Crystal; Symmetry; Functional; Remark; Electron band mass [mₑ]
tetragonal Li2SrSnTe4; I-42m; BLYP; doubtful: it relaxed to a cell whose proportions differ from the given one's by over 8%; 0.38
Lu2BiSbO6; R3; DFT-r2SCAN; -; 0.62